compound  case  functional  remark  result
product complex of the gas-phase protolysis Rh(CH2CHCH2)3 + (CH3)3CNH2 → Rh((CH3)3CNH)(CH2CHCH2)2 + CH3CHCH2  2S+1 = 1  PBE0-D3(BJ)//ωB97X-D3(BJ)  not checked against measurements  ΔH_298 with respect to the isolated reactants 55.4 kJ/mol
polar orthorhombic Hf0.5Zr0.5O2 (space group 29) with a cation-site Ce fraction of 6.25%  (111) film, +1% biaxial strain, Hf15Zr15Ce2O64 SQS cell, homogeneous polarization switching via Pbcm with O crossing the cation planes  r2SCAN+rVV10  this method missed its lab check; real films switch at far lower fields  intrinsic Ec from the steepest slope of the path (forward) 15.4 MV/cm; intrinsic coercive field from the maximum slope of the switching path, backward 15.8 MV/cm
C54 TiSi2(001) / 4 atomic planes of hcp Ti(0001) / C54 TiSi2(001) junction  stack read upward, surface cells matched 7:19:7, imposed strain up to 1.2%, close-packed-row misorientation 11° at the first interface and 11° at the second, lattice constants increasing from a to c  r2SCAN  an idealized interface; a lower structure may exist  interlayer spacing (between the lower TiSi2 and the Ti) 2.15 Å; smallest nearest-neighbour Si–Ti separation between the lower TiSi2 crystal and the titanium 2.49 Å; shortest Ti-Ti distance (between the lower TiSi2 and the Ti) 2.62 Å
wz-CoO(0001) with 5.7 bridging OH nm⁻², as a model of the native oxide on cobalt  reaction OH* + BuPO3H2 → O2P(OH)Bu* + H2O (BuPO3H2 = butylphosphonic acid), surface cell area 1.40 nm², p = 10 Pa  transition-state theory on r2SCAN+rVV10  this method missed its lab check on sticking probabilities; an upper limit; no saddle was found; with estimated vibrations  log10(r_net / s⁻¹) per site at 150 °C, competing reactions neglected 4.3; log10(r_net / s⁻¹) per site at 250 °C, competing reactions neglected 4.3; log10(r_net / s⁻¹) per site at 350 °C, competing reactions neglected 4.3; log10(r_net / s⁻¹) per site at 450 °C, competing reactions neglected 4.2